Computed values

monoclinic ordered HgS0.5Se0.5 (Cm, No. 8), ε_biax = +0.8% in the (010) plane / PBEsol / longest distance from S to its first shell of neighbours 2.591 Å / strain normal to the (010) plane -0.911 %
monoclinic Hf6CoNi3Si6 (Cm, No. 8), ε_biax = -0.75% in the (001) plane / PBEsol / longest distance from Si to its first shell of neighbours 2.870 Å / strain normal to the (001) plane 0.530 %